Calculated properties

[r²SCAN] zinc germanium dinitride (R-3m, rhombohedral), (10-10) slab, thickness t = 5.1 Å: specific surface energy = 1.49 J m-2
[GGA-PBE] C15 Zn2Hf, neutral Hf vacancy (V_Hf), Zn-rich case, periodic cell with 24 atoms: ΔE_f = 0.88 eV